DFT results

At the r2SCAN level, lithium lanthanum thorium nitride (LiLaTh2N4) (Cmcm, No. 63) shows a quadrupole coupling size (La) of 54.2 MHz, a highest NQR line (La) of 11.4 MHz, a field gradient Vzz (Th) of 24.4 ×10²¹ V/m², a field gradient's asymmetry (Th) of 0.01, a quadrupole coupling size (Th) of 1836 MHz and a highest NQR line (Th) of 551 MHz.
At the r2SCAN level, La4Mg3Zn (P4/mmm) shows a colour CIELAB (L*) of 82, a colour CIELAB (a*) of 1, a colour CIELAB (b*) of 0.00 and a colour CIELAB (C*) of 1.
At the r2SCAN level, scandium rhodium oxide (Sc2Rh2O7) (Fd-3m, No. 227) shows a unscreened plasma energy of free electrons of 1.51 eV, a lowest plasmon of 11.35 eV, a sunlight absorbed by an opaque piece of 77 %, a daylight through a 10 nm film of 83 % and a mean interband ε2 from 800 to 2500 nm of 4.6.
At the r2SCAN+U+rVV10 level, manganese titanium oxide (Mn5TiO12) (C2/m, No. 12) shows an energy above hull of 104 meV/atom and a density of 4.48 g/cm³.
At the r2SCAN level, 2M-CaZrTi2O7 shows an electron density of states mass of 8.4 m_e, an effective density of conduction states at 300 K of 6.2e+20 per cm³, a distance to the next conduction band of 0.00 eV, a hole mass of 3.0 m_e, a hole density of states mass of 2.4 m_e and an effective density of valence states at 300 K of 9.6e+19 per cm³.
According to r2SCAN, intermetallic Sr2CaNi9 (R-3m, No. 166) has a shear modulus of 41.9 GPa, a Young's modulus of 110 GPa, a Poisson ratio of 0.32, a density of 6.86 g/cm³, a hydrostatic bulk modulus of 102 GPa and a universal anisotropy index of 0.29.
According to r2SCAN, Fe8Si2B3 (Pmmn, No. 59) has a mean Bader charge (Fe) of 0.29 e, a mean Bader charge (Si) of -0.25 e and a mean Bader charge (B) of -0.62 e.
According to r2SCAN, intermetallic Sr2AgGa (P21/m, No. 11) has a mean Bader charge (Sr) of 1.28 e, a mean Bader charge (Ag) of -1.22 e and a mean Bader charge (Ga) of -1.35 e.
At the r2SCAN level, scandium titanium tin carbide (ScTiSnC) (P-3m1, No. 164) shows a volume of 16.5 Å³ per atom.
At the r2SCAN level, RbPTeO5 (P-1) shows a field gradient Vzz (Te) of -60.4 ×10²¹ V/m² and a field gradient's asymmetry (Te) of 0.23.
At the r2SCAN level, 121Sb Mössbauer spectroscopy of Ti2Rh2SbAs (Pm, No. 6) shows a mean isomer shift against InSb of 2.65 mm/s.
According to r2SCAN+U+rVV10 shifted to the HSE06 gap, bismuth iron fluoride (Bi2FeF8) (C2/m, No. 12) has a refractive index at long wavelengths of 1.87, an electronic permittivity of 3.49, a refractive index at 589 nm of 1.90, a birefringence at long wavelengths of 0.014, a birefringence at 589 nm of 0.013 and a Abbe number of 38.